Simulation summary

## trigonal Mg2GeO4 (space group #164)
r2SCAN+D3(BJ) results
theoretical lowest direct band-gap energy E_dir: 4.275 eV
experiment: Mg2GeO4 (spinel, Fd-3m): optical gap 5.1 eV (film, spectroscopic ellipsometry)

## InB5N6 (space group P3m1)
r2SCAN+D3(BJ) results
V/N: 10.6 Å³ per atom

## trigonal CdZn4S5 (space group #156), under biaxial strain of -2% in the (0001) plane
r2SCAN results
a-axis lattice constant: 3.785 angstrom
cell parameter along the c axis: 32.38 angstrom
crystallographic density D_x: 4.417 g cm⁻³
mean nearest-neighbour distance: 2.337 angstrom
shortest S–X distance (X in the first shell): 2.312 angstrom
longest S–neighbour distance in the first coordination sphere: 2.519 angstrom

## tetragonal TiMoRu2 (space group #123)
PET-MAD-S 1.6 (machine-learned potential) results
G_Hill: 72.31 GPa
Young's modulus (Voigt–Reuss–Hill average): 192.9 GPa
c11: 306.9 GPa
c12: 94.51 GPa
c13: 163.7 GPa
c33: 288.7 GPa

## calcite-type InBO3, under biaxial strain of -3% in the (10-10) plane
PBEsol results
hole conductivity effective mass (directional harmonic mean): 1.381 m0
E_strained − E_unstrained: 16.13 meV per atom
mean in-plane stress σ_∥ (positive = tensile): -8.063 GPa

## tetragonal CdMg4O5 (space group #119), biaxially strained by +1.6% in the (001) plane, cell otherwise fixed
r2SCAN results
mean nearest-neighbour distance: 2.019 angstrom
shortest Mg–X distance (X in the first shell): 1.991 angstrom
longest Mg–neighbour distance in the first coordination sphere: 2.005 angstrom

## tetragonal Ga2AlP3 (space group #119), biaxially strained by -2.4% in the (001) plane, cell otherwise fixed
PBE results
E_strained − E_unstrained: 14.81 meV per atom
mean in-plane stress σ_∥ (positive = tensile): -4.835 GPa

## rhombohedral GaAlP2 (space group #160), at a pressure of 0.5 GPa
PBE results
V/N: 20.7 Å³ per atom

## hexagonal LuInO3 (space group #194)
SevenNet-0 (machine-learned potential) results
V/N: 14.1 Å³ per atom

## BAlN2 (space group P3m1)
PBE results
crystallographic density D_x: 3.288 g cm⁻³
mean nearest-neighbour distance: 1.670 angstrom
a-axis lattice constant: 2.857 angstrom
cell parameter along the c axis: 14.10 angstrom
mean bond length between the B site and its 4 nearest neighbours: 1.686 angstrom

## orthorhombic Ti2SiGe (space group #47)
optB88-vdW results
ΔH_f: -0.44 eV atom⁻¹

## monoclinic PbSn3O4 (space group #8)
rev-vdW-DF2 results
theoretical lowest direct band-gap energy E_dir: 1.524 eV